DFT results

transition-state theory on r2SCAN+rVV10 gives the reaction Si2H6(g) → SiH3* + SiH3* (dissociative adsorption) at the two atoms of one dimer (bare Si and bare Si) on Si₀.₅Ge₀.₅(001)-2×1 with co-adsorbed H on surrounding sites (surface supercell of 2.46 nm²) (remark: this method missed its lab check on barriers; one random arrangement of the alloy) a log rate (base 10, s⁻¹ per free site) with the gas at 1 Torr as the initial state, at 400 °C of 1.0, a log rate (base 10, s⁻¹ per free site) with the gas at 1 Torr as the initial state, at 600 °C of 1.2, a log rate (base 10, s⁻¹ per free site) with the gas at 1 Torr as the initial state, at 800 °C of 1.4, a log rate (base 10, s⁻¹ per free site) with the gas at 1 Torr as the initial state, at 1000 °C of 1.6, a log10(k/s⁻¹) from the adsorbed state at 400 °C of 8.7 and a log10(k/s⁻¹) from the adsorbed state at 600 °C of 9.5.